First-principles data

| Crystal | Case | Functional | Remark | Standard deviation of the (+1/0) trap level above EV among sites [eV] | Standard deviation of the (0/-1) trap level above EV among sites [eV] | Standard deviation of the (+1/-1) trap level above EV among sites [eV] |
|---|---|---|---|---|---|---|
| a-SiN1.333 | N vacancy (V_N) | HSE | this method failed its lab check in oxides; a learned potential made the glass | 0.37 | 0.58 | 0.45 |